Simulation summary

GGA-PBEsol run on perovskite SrTiO₃:La,Na (1 La_Sr + 1 Na_Sr per 4 f.u.), lowest-energy config. found, stress = 0, SG P1, pseudocubic a ≤ b ≤ c (remark: the same calculation in r2SCAN+rVV10 missed its lab check; functionals disagree on how polar it is; the soft mode is very sensitive to the pseudopotentials; the cell is polar, so this may be a frozen ferroelectric's response; omits the quantum motion that keeps real SrTiO3 non-polar) finished: soft TO mode frequency for E ∥ a = 53 cm^-1, ω_soft (E ∥ b) = 34 cm^-1, soft-mode frequency (E ∥ c) = 53 cm^-1, soft-mode share of the a-axis lattice permittivity = 0.15, soft-mode dielectric strength normalised to the sum over all polar phonons (E ∥ b) = 0.82, relative contribution of the soft mode to the lattice dielectric constant along c = 0.19
GGA-PBEsol run on LaAlO₃ (perovskite), pseudomorphic (111) layer, equibiaxial strain +2%, crystal symmetry R-3c, pseudocubic axis convention a ≤ b ≤ c (remark: the same calculation in r2SCAN+rVV10 missed its lab check; r2SCAN+rVV10 missed a lab check of how strain shifts anatase's soft mode) finished: soft TO mode frequency for E ∥ a = 161 cm^-1, ω_soft (E ∥ b) = 161 cm^-1, soft-mode frequency (E ∥ c) = 161 cm^-1, soft-mode share of the a-axis lattice permittivity = 0.30, soft-mode dielectric strength normalised to the sum over all polar phonons (E ∥ b) = 0.30, relative contribution of the soft mode to the lattice dielectric constant along c = 0.30
GGA-PBEsol run on anatase TiO2 with 2 Sc for Ti and 2 Cl for O in 8 formula units, lowest arrangement found, stress-free, space group P1, the ideal anatase cell's axes a ≤ b (remark: the same calculation in r2SCAN+rVV10 missed its lab check) finished: soft TO mode frequency for E ∥ a = 270 cm^-1, ω_soft (E ∥ b) = 140 cm^-1, soft-mode frequency (E ∥ c) = 315 cm^-1, soft-mode share of the a-axis lattice permittivity = 0.41, soft-mode dielectric strength normalised to the sum over all polar phonons (E ∥ b) = 0.33, relative contribution of the soft mode to the lattice dielectric constant along c = 0.19
LDA run on RP-type layered perovskite Sr₂TiO₄, (001) film clamped to the lattice of LaNiO3, space group I4/mmm, the ideal Ruddlesden-Popper cell's axes a ≤ b (remark: the same calculation in r2SCAN+rVV10 missed its lab check; r2SCAN+rVV10 missed a lab check of how strain shifts anatase's soft mode) finished: soft TO mode frequency for E ∥ a = 175 cm^-1, ω_soft (E ∥ b) = 175 cm^-1, soft-mode frequency (E ∥ c) = 221 cm^-1, soft-mode share of the a-axis lattice permittivity = 0.41, soft-mode dielectric strength normalised to the sum over all polar phonons (E ∥ b) = 0.41, relative contribution of the soft mode to the lattice dielectric constant along c = 0.35
r2SCAN+rVV10 run on rutile TiO₂ with 1 Ti replaced by Be and 1 by W in a supercell of 8 formula units, lowest-energy configuration in the search, zero-stress geometry, symmetry P1, a ≤ b along the parent rutile axes (remark: this method missed its lab check; the rutile cell is partly reconstructed; the cell is polar, so this may be a frozen ferroelectric's response; undoped rutile TiO2 comes out much too soft) finished: soft TO mode frequency for E ∥ a = 216 cm^-1, ω_soft (E ∥ b) = 142 cm^-1, soft-mode frequency (E ∥ c) = 269 cm^-1, soft-mode share of the a-axis lattice permittivity = 0.34, soft-mode dielectric strength normalised to the sum over all polar phonons (E ∥ b) = 0.28, relative contribution of the soft mode to the lattice dielectric constant along c = 0.15
GGA-PBEsol run on SrTiO₃ (perovskite, 8 f.u. cell, 4 Ca in place of Sr), one quasi-random cell, (001) film at -2% biaxial strain, space group P42mc, pseudocubic axes a ≤ b (remark: the same calculation in r2SCAN+rVV10 missed its lab check; the perovskite cell's tilts and polarity may come from its cation order; for one orientation of the dopants; the cell is polar, so this may be a frozen ferroelectric's response; r2SCAN+rVV10 missed a lab check of how strain shifts anatase's soft mode; omits the quantum motion that keeps real SrTiO3 non-polar) finished: soft TO mode frequency for E ∥ a = 67 cm^-1, ω_soft (E ∥ b) = 67 cm^-1, soft-mode frequency (E ∥ c) = 41 cm^-1, soft-mode share of the a-axis lattice permittivity = 0.37, soft-mode dielectric strength normalised to the sum over all polar phonons (E ∥ b) = 0.37, relative contribution of the soft mode to the lattice dielectric constant along c = 0.40
GGA-PBEsol run on SrTiO₃ (perovskite), (001) thin film with in-plane lattice fixed to that of CaRuO₃, I4cm structure, pseudocubic frame with a ≤ b (remark: the same calculation in r2SCAN+rVV10 missed its lab check; the cell is polar, so this may be a frozen ferroelectric's response; r2SCAN+rVV10 missed a lab check of how strain shifts anatase's soft mode; omits the quantum motion that keeps real SrTiO3 non-polar) finished: soft TO mode frequency for E ∥ a = 90 cm^-1, ω_soft (E ∥ b) = 90 cm^-1, soft-mode frequency (E ∥ c) = 143 cm^-1, soft-mode share of the a-axis lattice permittivity = 0.12, soft-mode dielectric strength normalised to the sum over all polar phonons (E ∥ b) = 0.12, relative contribution of the soft mode to the lattice dielectric constant along c = 0.34
GGA-PBEsol run on SrTiO₃ (perovskite), (111) film clamped to the lattice of SrNbO3, space group Cc, pseudocubic axes a ≤ b ≤ c (remark: the same calculation in r2SCAN+rVV10 missed its lab check; the cell is polar, so this may be a frozen ferroelectric's response; r2SCAN+rVV10 missed a lab check of how strain shifts anatase's soft mode; omits the quantum motion that keeps real SrTiO3 non-polar) finished: soft TO mode frequency for E ∥ a = 48 cm^-1, ω_soft (E ∥ b) = 55 cm^-1, soft-mode frequency (E ∥ c) = 55 cm^-1, soft-mode share of the a-axis lattice permittivity = 0.11, soft-mode dielectric strength normalised to the sum over all polar phonons (E ∥ b) = 0.28, relative contribution of the soft mode to the lattice dielectric constant along c = 0.33
r2SCAN+rVV10 run on rock-salt MgO supercell with 1 of its 16 Mg atoms replaced by Be, (111) film clamped to the lattice of NbN, space group Cm, pseudocubic axes a ≤ b ≤ c (remark: this method missed its lab check; r2SCAN+rVV10 missed a lab check of how strain shifts anatase's soft mode) finished: soft TO mode frequency for E ∥ a = 365 cm^-1, ω_soft (E ∥ b) = 322 cm^-1, soft-mode frequency (E ∥ c) = 322 cm^-1, soft-mode share of the a-axis lattice permittivity = 0.30, soft-mode dielectric strength normalised to the sum over all polar phonons (E ∥ b) = 0.09, relative contribution of the soft mode to the lattice dielectric constant along c = 0.09
LDA run on rutile-structured TiO₂ with 2 scandium substituted for titanium and 1 missing oxygen atom per 8 formula units, most stable arrangement identified, unstressed, Imm2 (No. 44), ideal rutile frame with a ≤ b (remark: the same calculation in r2SCAN+rVV10 missed its lab check; undoped rutile TiO2 comes out much too soft) finished: soft TO mode frequency for E ∥ a = 225 cm^-1, ω_soft (E ∥ b) = 225 cm^-1, soft-mode frequency (E ∥ c) = 275 cm^-1, soft-mode share of the a-axis lattice permittivity = 0.39, soft-mode dielectric strength normalised to the sum over all polar phonons (E ∥ b) = 0.39, relative contribution of the soft mode to the lattice dielectric constant along c = 0.50
GGA-PBEsol run on rutile-structured TiO₂ with 1 magnesium substituted for titanium and 1 missing oxygen atom per 8 formula units, lowest-energy configuration found, (110) film epitaxially strained to IrO₂, space group Cm, axes of the ideal rutile cell with a ≤ b (remark: the same calculation in r2SCAN+rVV10 missed its lab check; functionals disagree on whether it's polar; for one orientation of the dopants; the cell is polar, so this may be a frozen ferroelectric's response; its symmetry isn't settled; r2SCAN+rVV10 missed a lab check of how strain shifts anatase's soft mode; undoped rutile TiO2 comes out much too soft) finished: soft TO mode frequency for E ∥ a = -10 cm^-1, ω_soft (E ∥ b) = -10 cm^-1, soft-mode frequency (E ∥ c) = 157 cm^-1, soft-mode share of the a-axis lattice permittivity = 0.76, soft-mode dielectric strength normalised to the sum over all polar phonons (E ∥ b) = 0.76, relative contribution of the soft mode to the lattice dielectric constant along c = 0.17
r2SCAN+rVV10 run on TiO₂ in the rutile structure with Zr occupying 1 of the Ti sites in 8 formula units, P1 phase, epitaxially strained in the (101) plane to match MoO₂, axes of the ideal rutile parent cell (remark: this method missed its lab check; for one orientation of the dopants; the cell is polar, so this may be a frozen ferroelectric's response; r2SCAN+rVV10 missed a lab check of how strain shifts anatase's soft mode; undoped rutile TiO2 comes out much too soft) finished: soft TO mode frequency for E ∥ a = 75 cm^-1, ω_soft (E ∥ b) = 49 cm^-1, soft-mode frequency (E ∥ c) = 75 cm^-1, soft-mode share of the a-axis lattice permittivity = 0.28, soft-mode dielectric strength normalised to the sum over all polar phonons (E ∥ b) = 0.24, relative contribution of the soft mode to the lattice dielectric constant along c = 0.10
LDA run on RP-type layered perovskite Sr₃Zr₂O₇, (001) film at -2% biaxial strain, space group Cmc21, the ideal Ruddlesden-Popper cell's axes a ≤ b (remark: the same calculation in r2SCAN+rVV10 missed its lab check; r2SCAN+rVV10 missed a lab check of how strain shifts anatase's soft mode) finished: soft TO mode frequency for E ∥ a = 148 cm^-1, ω_soft (E ∥ b) = 148 cm^-1, soft-mode frequency (E ∥ c) = 194 cm^-1, soft-mode share of the a-axis lattice permittivity = 0.11, soft-mode dielectric strength normalised to the sum over all polar phonons (E ∥ b) = 0.11, relative contribution of the soft mode to the lattice dielectric constant along c = 0.18
GGA-PBEsol run on TiO₂ with a rutile-type crystal structure, (111) film biaxially strained by -0.5%, space group C2/m, indexed on the ideal rutile cell with a ≤ b (remark: the same calculation in r2SCAN+rVV10 missed its lab check; its symmetry isn't settled; r2SCAN+rVV10 missed a lab check of how strain shifts anatase's soft mode; undoped rutile TiO2 comes out much too soft) finished: soft TO mode frequency for E ∥ a = 105 cm^-1, ω_soft (E ∥ b) = 105 cm^-1, soft-mode frequency (E ∥ c) = 70 cm^-1, soft-mode share of the a-axis lattice permittivity = 0.42, soft-mode dielectric strength normalised to the sum over all polar phonons (E ∥ b) = 0.42, relative contribution of the soft mode to the lattice dielectric constant along c = 0.48
GGA-PBEsol run on rutile-structured TiO₂ with 2 aluminum substituted for titanium and 1 missing oxygen atom per 16 formula units, (110) film held at 50% of the full epitaxial strain for a SnO₂ substrate, most favorable configuration found, Cm (No. 8), ideal rutile coordinate system with a ≤ b (remark: the same calculation in r2SCAN+rVV10 missed its lab check; the rutile cell can't hold a distortion that may lower it; for one orientation of the dopants; the cell is polar, so this may be a frozen ferroelectric's response; r2SCAN+rVV10 missed a lab check of how strain shifts anatase's soft mode; undoped rutile TiO2 comes out much too soft) finished: soft TO mode frequency for E ∥ a = 57 cm^-1, ω_soft (E ∥ b) = 57 cm^-1, soft-mode frequency (E ∥ c) = 62 cm^-1, soft-mode share of the a-axis lattice permittivity = 0.50, soft-mode dielectric strength normalised to the sum over all polar phonons (E ∥ b) = 0.50, relative contribution of the soft mode to the lattice dielectric constant along c = 0.41
GGA-PBEsol run on a (001) superlattice of anatase TiO2 and SiO2, 3 and 1 cation planes in turn, stress-free, space group C2, the ideal anatase cell's axes a ≤ b (remark: the same calculation in r2SCAN+rVV10 missed its lab check) finished: soft TO mode frequency for E ∥ a = 371 cm^-1, ω_soft (E ∥ b) = 371 cm^-1, soft-mode frequency (E ∥ c) = 429 cm^-1, soft-mode share of the a-axis lattice permittivity = 0.12, soft-mode dielectric strength normalised to the sum over all polar phonons (E ∥ b) = 0.12, relative contribution of the soft mode to the lattice dielectric constant along c = 0.68
LDA run on anatase TiO₂ co-doped with 2 In and 2 Sb on Ti sites per 8 formula units, most stable configuration found, fully relaxed cell, P2221 symmetry, ideal anatase axes with a ≤ b (remark: the same calculation in r2SCAN+rVV10 missed its lab check) finished: soft TO mode frequency for E ∥ a = 240 cm^-1, ω_soft (E ∥ b) = 240 cm^-1, soft-mode frequency (E ∥ c) = 285 cm^-1, soft-mode share of the a-axis lattice permittivity = 0.18, soft-mode dielectric strength normalised to the sum over all polar phonons (E ∥ b) = 0.18, relative contribution of the soft mode to the lattice dielectric constant along c = 0.13
r2SCAN+rVV10 run on perovskite SrTiO3 with 1 Bi for Sr and 1 Li for Sr in 8 formula units, lowest arrangement found, stress-free, space group P4mm, pseudocubic axes a ≤ b ≤ c (remark: this method missed its lab check; the cell is polar, so this may be a frozen ferroelectric's response; omits the quantum motion that keeps real SrTiO3 non-polar) finished: soft TO mode frequency for E ∥ a = 122 cm^-1, ω_soft (E ∥ b) = 122 cm^-1, soft-mode frequency (E ∥ c) = 158 cm^-1, soft-mode share of the a-axis lattice permittivity = 0.12, soft-mode dielectric strength normalised to the sum over all polar phonons (E ∥ b) = 0.12, relative contribution of the soft mode to the lattice dielectric constant along c = 0.26
LDA run on a (001) superlattice of rutile TiO2 and SnO2, 1 and 3 cation planes in turn, stress-free, space group Cmmm, the ideal rutile cell's axes a ≤ b (remark: the same calculation in r2SCAN+rVV10 missed its lab check; undoped rutile TiO2 comes out much too soft) finished: soft TO mode frequency for E ∥ a = 217 cm^-1, ω_soft (E ∥ b) = 217 cm^-1, soft-mode frequency (E ∥ c) = 143 cm^-1, soft-mode share of the a-axis lattice permittivity = 0.28, soft-mode dielectric strength normalised to the sum over all polar phonons (E ∥ b) = 0.28, relative contribution of the soft mode to the lattice dielectric constant along c = 0.12
r2SCAN+rVV10 run on SrTiO₃ (perovskite), (110)-oriented film fully strained on SrMoO₃, P1 symmetry, pseudocubic axes a ≤ b (remark: this method missed its lab check; the cell is polar, so this may be a frozen ferroelectric's response; its symmetry isn't settled; r2SCAN+rVV10 missed a lab check of how strain shifts anatase's soft mode; omits the quantum motion that keeps real SrTiO3 non-polar) finished: soft TO mode frequency for E ∥ a = 25 cm^-1, ω_soft (E ∥ b) = 77 cm^-1, soft-mode frequency (E ∥ c) = 55 cm^-1, soft-mode share of the a-axis lattice permittivity = 0.11, soft-mode dielectric strength normalised to the sum over all polar phonons (E ∥ b) = 0.13, relative contribution of the soft mode to the lattice dielectric constant along c = 0.11
r2SCAN+rVV10 run on SrTiO₃ (perovskite, 8 f.u. cell, 4 Hf in place of Ti), single quasirandom supercell relaxed to zero stress, Cc, pseudocubic axes ordered a ≤ b ≤ c (remark: this method missed its lab check; the cell is polar, so this may be a frozen ferroelectric's response; omits the quantum motion that keeps real SrTiO3 non-polar) finished: soft TO mode frequency for E ∥ a = 162 cm^-1, ω_soft (E ∥ b) = 77 cm^-1, soft-mode frequency (E ∥ c) = 77 cm^-1, soft-mode share of the a-axis lattice permittivity = 0.12, soft-mode dielectric strength normalised to the sum over all polar phonons (E ∥ b) = 0.13, relative contribution of the soft mode to the lattice dielectric constant along c = 0.13
LDA run on Hf-alloyed RP Sr₃Ti₂O₇ (1 Ti → Hf per 2 f.u.), stress-free, space group C2, the ideal Ruddlesden-Popper cell's axes a ≤ b (remark: the same calculation in r2SCAN+rVV10 missed its lab check; the cell is polar, so this may be a frozen ferroelectric's response; its symmetry isn't settled) finished: soft TO mode frequency for E ∥ a = 76 cm^-1, ω_soft (E ∥ b) = 78 cm^-1, soft-mode frequency (E ∥ c) = 219 cm^-1, soft-mode share of the a-axis lattice permittivity = 0.14, soft-mode dielectric strength normalised to the sum over all polar phonons (E ∥ b) = 0.18, relative contribution of the soft mode to the lattice dielectric constant along c = 0.26
GGA-PBEsol run on SrTiO₃ (perovskite, 4 f.u. cell, 1 Hf in place of Ti), (001)-oriented film fully strained on LaNiO₃, P4 symmetry, pseudocubic axes a ≤ b (remark: the same calculation in r2SCAN+rVV10 missed its lab check; for one orientation of the dopants; the cell is polar, so this may be a frozen ferroelectric's response; r2SCAN+rVV10 missed a lab check of how strain shifts anatase's soft mode; omits the quantum motion that keeps real SrTiO3 non-polar) finished: soft TO mode frequency for E ∥ a = 138 cm^-1, ω_soft (E ∥ b) = 138 cm^-1, soft-mode frequency (E ∥ c) = 126 cm^-1, soft-mode share of the a-axis lattice permittivity = 0.13, soft-mode dielectric strength normalised to the sum over all polar phonons (E ∥ b) = 0.13, relative contribution of the soft mode to the lattice dielectric constant along c = 0.37
GGA-PBEsol run on neodymium-doped TiO₂ anatase (2 Nd in place of titanium and 1 vacant oxygen site in 16 formula units), most stable configuration found, fully relaxed cell, P1 symmetry, ideal anatase axes with a ≤ b (remark: the same calculation in r2SCAN+rVV10 missed its lab check; the cell is polar, so this may be a frozen ferroelectric's response) finished: soft TO mode frequency for E ∥ a = 256 cm^-1, ω_soft (E ∥ b) = 238 cm^-1, soft-mode frequency (E ∥ c) = 327 cm^-1, soft-mode share of the a-axis lattice permittivity = 0.15, soft-mode dielectric strength normalised to the sum over all polar phonons (E ∥ b) = 0.25, relative contribution of the soft mode to the lattice dielectric constant along c = 0.07
r2SCAN+rVV10 run on anatase-type TiO₂ with Ce occupying 4 of the Ti sites in 8 formula units, space group P21, single quasi-random configuration, relaxed stress-free cell, referred to ideal anatase axes with a ≤ b (remark: this method missed its lab check; the anatase cell is probably only metastable; the anatase cell is partly reconstructed; functionals disagree on how polar it is) finished: soft TO mode frequency for E ∥ a = 202 cm^-1, ω_soft (E ∥ b) = 202 cm^-1, soft-mode frequency (E ∥ c) = 303 cm^-1, soft-mode share of the a-axis lattice permittivity = 0.16, soft-mode dielectric strength normalised to the sum over all polar phonons (E ∥ b) = 0.16, relative contribution of the soft mode to the lattice dielectric constant along c = 0.17
r2SCAN+rVV10 run on CaHfO₃ (perovskite), (001) epitaxial film at a biaxial misfit strain of -1%, P21/m phase, pseudocubic axes chosen so that a ≤ b (remark: this method missed its lab check; r2SCAN+rVV10 missed a lab check of how strain shifts anatase's soft mode) finished: soft TO mode frequency for E ∥ a = 198 cm^-1, ω_soft (E ∥ b) = 93 cm^-1, soft-mode frequency (E ∥ c) = 198 cm^-1, soft-mode share of the a-axis lattice permittivity = 0.19, soft-mode dielectric strength normalised to the sum over all polar phonons (E ∥ b) = 0.15, relative contribution of the soft mode to the lattice dielectric constant along c = 0.24
r2SCAN+rVV10 run on rutile-structured TiO₂ with 2 aluminum substituted for titanium and 1 missing oxygen atom per 16 formula units, lowest-energy configuration found, (110) film epitaxially strained to IrO₂, space group Cm, axes of the ideal rutile cell with a ≤ b (remark: this method missed its lab check; the rutile cell can't hold a distortion that may lower it; for one orientation of the dopants; the cell is polar, so this may be a frozen ferroelectric's response; r2SCAN+rVV10 missed a lab check of how strain shifts anatase's soft mode; undoped rutile TiO2 comes out much too soft) finished: soft TO mode frequency for E ∥ a = 65 cm^-1, ω_soft (E ∥ b) = 65 cm^-1, soft-mode frequency (E ∥ c) = 76 cm^-1, soft-mode share of the a-axis lattice permittivity = 0.16, soft-mode dielectric strength normalised to the sum over all polar phonons (E ∥ b) = 0.16, relative contribution of the soft mode to the lattice dielectric constant along c = 0.61
LDA run on TiO₂ in the rutile structure with Hf occupying 2 of the Ti sites in 8 formula units, single SQS, zero stress, space group P1, ideal rutile axes with a ≤ b (remark: the same calculation in r2SCAN+rVV10 missed its lab check; the cell is polar, so this may be a frozen ferroelectric's response; undoped rutile TiO2 comes out much too soft) finished: soft TO mode frequency for E ∥ a = 56 cm^-1, ω_soft (E ∥ b) = 42 cm^-1, soft-mode frequency (E ∥ c) = 188 cm^-1, soft-mode share of the a-axis lattice permittivity = 0.29, soft-mode dielectric strength normalised to the sum over all polar phonons (E ∥ b) = 0.17, relative contribution of the soft mode to the lattice dielectric constant along c = 0.68
LDA run on perovskite SrTiO3 with 4 Ba for Sr in 8 formula units, one quasi-random cell, (001) film at -2% biaxial strain, space group P42mc, pseudocubic axes a ≤ b (remark: the same calculation in r2SCAN+rVV10 missed its lab check; for one orientation of the dopants; the cell is polar, so this may be a frozen ferroelectric's response; r2SCAN+rVV10 missed a lab check of how strain shifts anatase's soft mode; omits the quantum motion that keeps real SrTiO3 non-polar) finished: soft TO mode frequency for E ∥ a = 155 cm^-1, ω_soft (E ∥ b) = 155 cm^-1, soft-mode frequency (E ∥ c) = 168 cm^-1, soft-mode share of the a-axis lattice permittivity = 0.12, soft-mode dielectric strength normalised to the sum over all polar phonons (E ∥ b) = 0.12, relative contribution of the soft mode to the lattice dielectric constant along c = 0.30
LDA run on coherent rutile TiO₂/HfO₂ multilayer with periodic (101) stacking, 2 + 1 cation layers per period, relaxed at zero stress, P21/c, referred to the ideal rutile unit cell axes (remark: the same calculation in r2SCAN+rVV10 missed its lab check; the rutile cell can't hold a distortion that may lower it; undoped rutile TiO2 comes out much too soft) finished: soft TO mode frequency for E ∥ a = 63 cm^-1, ω_soft (E ∥ b) = 61 cm^-1, soft-mode frequency (E ∥ c) = 63 cm^-1, soft-mode share of the a-axis lattice permittivity = 0.33, soft-mode dielectric strength normalised to the sum over all polar phonons (E ∥ b) = 0.42, relative contribution of the soft mode to the lattice dielectric constant along c = 0.53
r2SCAN+rVV10 run on KNbO₃ (perovskite), coherent (001) layer, biaxial misfit strain um = +3%, Amm2 phase, pseudo-cubic axes ordered a ≤ b (remark: this method missed its lab check; the cell is polar, so this may be a frozen ferroelectric's response; r2SCAN+rVV10 missed a lab check of how strain shifts anatase's soft mode) finished: soft TO mode frequency for E ∥ a = 303 cm^-1, ω_soft (E ∥ b) = 303 cm^-1, soft-mode frequency (E ∥ c) = 199 cm^-1, soft-mode share of the a-axis lattice permittivity = 0.36, soft-mode dielectric strength normalised to the sum over all polar phonons (E ∥ b) = 0.35, relative contribution of the soft mode to the lattice dielectric constant along c = 0.84
GGA-PBEsol run on Y-doped SrHfO₃ perovskite with 1 Y on Hf sites and 1 interstitial hydrogen per 8 f.u., lowest-energy config. found, stress = 0, SG P1, pseudocubic a ≤ b ≤ c (remark: the same calculation in r2SCAN+rVV10 missed its lab check; the cell is polar, so this may be a frozen ferroelectric's response) finished: soft TO mode frequency for E ∥ a = 122 cm^-1, ω_soft (E ∥ b) = 194 cm^-1, soft-mode frequency (E ∥ c) = 58 cm^-1, soft-mode share of the a-axis lattice permittivity = 0.11, soft-mode dielectric strength normalised to the sum over all polar phonons (E ∥ b) = 0.10, relative contribution of the soft mode to the lattice dielectric constant along c = 0.15